Simulation summary

dissociative electron capture by SnF(NH2) in the gas phase giving SnF + NH2⁻ by B2GP-PLYP-D3(BJ)//ωB97X-D3(BJ) (remark: not checked against measurements) → minimum energy thermochemically required for the reaction at 0 K 2.69 eV
gas-phase dissociative ionization e⁻ + NMe3 → CH2NMe2⁺ + H + 2 e⁻, parent molecule: trimethylamine by r2SCAN-D4//ωB97X-D3(BJ) → minimum energy thermochemically required for the reaction at 0 K 9.37 eV
gas-phase dissociative electron attachment e⁻ + SiH3(OSiMe3) → SiH3 + OSiMe3⁻ by CCSD(T)//ωB97X-D3(BJ) (remark: not checked against measurements) → minimum energy thermochemically required for the reaction at 0 K 2.51 eV
gas-phase dissociative electron attachment e⁻ + LaCl2(SMe) → LaCl2⁻ + SMe by B2GP-PLYP-D3(BJ)//ωB97X-D3(BJ) (remark: not checked against measurements) → minimum energy thermochemically required for the reaction at 0 K 2.46 eV
the gas-phase dissociative electron attachment e⁻ + dmap → (CH3)2NCH2CHO + CH3⁻, parent molecule: 1-dimethylamino-2-propoxyl radical by r2SCAN-D4//ωB97X-D3(BJ) (remark: not checked against measurements) → minimum energy thermochemically required for the reaction at 0 K 0.76 eV
gas-phase dissociative ionization e⁻ + PH(tBu) → PH⁺ + tBu + 2 e⁻ by r2SCAN-D4//ωB97X-D3(BJ) (remark: not checked against measurements) → minimum energy thermochemically required for the reaction at 0 K 12.73 eV
gas-phase ion-pair formation e⁻ + PdCp → Pd⁺ + Cp⁻ + e⁻ by B2GP-PLYP-D3(BJ)//ωB97X-D3(BJ) (remark: not checked against measurements; a structure keeps a stray imaginary mode) → minimum energy thermochemically required for the reaction at 0 K 8.37 eV
gas-phase ion-pair formation e⁻ + Si(NMe2)3(OMe) → Si(NMe2)3⁺ + OCH3⁻ + e⁻ by r2SCAN-D4//ωB97X-D3(BJ) (remark: not checked against measurements) → minimum energy thermochemically required for the reaction at 0 K 8.42 eV
dissociative ionization of gaseous SnF4(AsH3) to SnF4⁺ + AsH3 + 2e⁻ by electron impact by ωB97M-V//ωB97X-D3(BJ) (remark: not checked against measurements) → minimum energy thermochemically required for the reaction at 0 K 14.44 eV
the gas-phase dissociative ionization e⁻ + TeEtF → TeF + C2H5⁺ + 2 e⁻ by ωB97M-V//ωB97X-D3(BJ) (remark: not checked against measurements) → minimum energy thermochemically required for the reaction at 0 K 10.20 eV
Br⁺ fragment ion production via e⁻ + MoClBr4 → MoClBr3 + Br⁺ + 2e⁻ in the gas phase by r2SCAN-D4//ωB97X-D3(BJ) (remark: not checked against measurements) → minimum energy thermochemically required for the reaction at 0 K 13.24 eV
dissociative ionization of gaseous As(NH2)3 to As(NH2)2⁺ + NH2 + 2e⁻ by electron impact by CCSD(T)//ωB97X-D3(BJ) (remark: not checked against measurements) → minimum energy thermochemically required for the reaction at 0 K 9.39 eV
electron-attachment-induced cleavage of vapor-phase Zr(SiH3)Cl3 into neutral Zr(SiH3)Cl2 and the atomic chlorine anion by r2SCAN-D4//ωB97X-D3(BJ) (remark: not checked against measurements) → minimum energy thermochemically required for the reaction at 0 K 1.61 eV
gas-phase dissociative electron attachment e⁻ + SnHEt2 → SnHEt + C2H5⁻ by B2GP-PLYP-D3(BJ)//ωB97X-D3(BJ) (remark: not checked against measurements) → minimum energy thermochemically required for the reaction at 0 K 1.83 eV
gas-phase DEA channel GeCl(NH2)3 + e⁻ → GeCl(NH2)2⁻ + NH2 by CCSD(T)//ωB97X-D3(BJ) (remark: not checked against measurements) → minimum energy thermochemically required for the reaction at 0 K 1.31 eV
the gas-phase dissociative ionization e⁻ + SiH(OEt)3 → SiH(OEt)2 + OEt⁺ (rearranged) + 2 e⁻ by ωB97M-V//ωB97X-D3(BJ) (remark: not checked against measurements) → minimum energy thermochemically required for the reaction at 0 K 11.50 eV
the gas-phase dissociative electron attachment e⁻ + benzotriazole → C6H4N3 (SMILES c1ccc2c(c1)[N]N=N2) + H⁻ by CCSD(T)//ωB97X-D3(BJ) (remark: not checked against measurements) → minimum energy thermochemically required for the reaction at 0 K 3.70 eV
gas-phase dissociative ionization e⁻ + MeCH=NH → HCNH + CH3⁺ + 2 e⁻, parent molecule: ethanimine by PBE0-D3(BJ)//ωB97X-D3(BJ) → minimum energy thermochemically required for the reaction at 0 K 13.76 eV
electron-impact fragmentation of SiCl2(OH)2 gas into the positive ion SiCl2(OH)⁺ and the negative ion OH⁻ by r2SCAN-D4//ωB97X-D3(BJ) (remark: not checked against measurements) → minimum energy thermochemically required for the reaction at 0 K 11.42 eV
O⁺ fragment ion production via e⁻ + AsOF2 → AsF2 + O⁺ + 2e⁻ in the gas phase by CCSD(T)//ωB97X-D3(BJ) (remark: not checked against measurements) → minimum energy thermochemically required for the reaction at 0 K 16.90 eV
gas-phase dissociative ionization e⁻ + VCl3(NMe2) → VCl3 + NMe2⁺ + 2 e⁻ by B2GP-PLYP-D3(BJ)//ωB97X-D3(BJ) (remark: not checked against measurements; spin-contaminated; a ground state's spin is unsure; the ion is taken intact, though it has a lower isomer) → minimum energy thermochemically required for the reaction at 0 K 11.09 eV
electron-impact fragmentation of MoO2(OH) gas into the positive ion MoO2⁺ and the negative ion OH⁻ by CCSD(T)//ωB97X-D3(BJ) (remark: not checked against measurements; some of this molecule's thresholds have a large triples correction) → minimum energy thermochemically required for the reaction at 0 K 11.62 eV
gas-phase dissociative electron attachment e⁻ + Co(CO)(NO)(CNMe) → Co(NO)(CNMe)⁻ + CO, CNMe: methyl isocyanide by B2GP-PLYP-D3(BJ)//ωB97X-D3(BJ) (remark: not checked against measurements) → minimum energy thermochemically required for the reaction at 0 K 0.50 eV
the gas-phase ion-pair formation e⁻ + Si(SiCl3)Cl2 → SiCl2⁺ + SiCl3⁻ + e⁻ by ωB97M-V//ωB97X-D3(BJ) (remark: not checked against measurements) → minimum energy thermochemically required for the reaction at 0 K 8.01 eV
electron-attachment-induced cleavage of vapor-phase AcOH into neutral OAc and the atomic hydrogen anion, parent molecule: acetic acid by ωB97M-V//ωB97X-D3(BJ) (remark: not checked against measurements) → minimum energy thermochemically required for the reaction at 0 K 3.91 eV
the gas-phase dissociative electron attachment e⁻ + Hf(NMe2)3(OMe) → Hf(NMe2)3⁻ + OCH3 by B2GP-PLYP-D3(BJ)//ωB97X-D3(BJ) (remark: not checked against measurements) → minimum energy thermochemically required for the reaction at 0 K 5.15 eV
gas-phase ion-pair formation e⁻ + tBuSH → CH3C(CH2)(CH3)SH⁺ (rearranged) + H⁻ + e⁻, parent molecule: tert-butanethiol by B2GP-PLYP-D3(BJ)//ωB97X-D3(BJ) (remark: not checked against measurements) → minimum energy thermochemically required for the reaction at 0 K 9.86 eV
LiI(g) + e⁻ → Li(g) + I⁻(g) by ωB97M-V//ωB97X-D3(BJ) (remark: not checked against measurements) → minimum energy thermochemically required for the reaction at 0 K 0.56 eV
gas-phase dissociative ionization e⁻ + MoO2(acac)2 → MoO(acac)2 + O⁺ + 2 e⁻, acac: acetylacetonato by r2SCAN-D4//ωB97X-D3(BJ) (remark: not checked against measurements) → minimum energy thermochemically required for the reaction at 0 K 19.66 eV
gas-phase ion-pair formation e⁻ + GaCl3(SMe2) → GaCl2(SMe2)⁺ + Cl⁻ + e⁻ by r2SCAN-D4//ωB97X-D3(BJ) (remark: not checked against measurements) → minimum energy thermochemically required for the reaction at 0 K 7.31 eV
the gas-phase dissociative electron attachment e⁻ + InH2(NHMe) → InH2⁻ + NHMe by ωB97M-V//ωB97X-D3(BJ) (remark: not checked against measurements) → minimum energy thermochemically required for the reaction at 0 K 1.60 eV
gas-phase DEA channel CH2FCF3 + e⁻ → CH2FCF2⁻ (as loosely bound fragments) + F, parent molecule: 1,1,1,2-tetrafluoroethane by PBE0-D3(BJ)//ωB97X-D3(BJ) (remark: not checked against measurements) → minimum energy thermochemically required for the reaction at 0 K 3.19 eV